Simulation summary

HSE06-D3(BJ)//r2SCAN+rVV10 predicts that the etch step (*O)3SiF + HF(g) + H2O(g) → (*O)2SiF2 + *OH + H2O(g) (HF breaking the Si-O back bond, with H2O as the proton's relay; biaxially strained by -4%) on α-cristobalite SiO2(101) surface with 4.9 single silanols/nm² (periodic slab with a lateral area of 1.50 nm²) (remark: r2SCAN+rVV10 missed its lab check on barriers; a better way to the gas may need less) has a max(E_later − E_earlier) over all pairs of states on the reaction pathway, desorption included of 1.53 eV.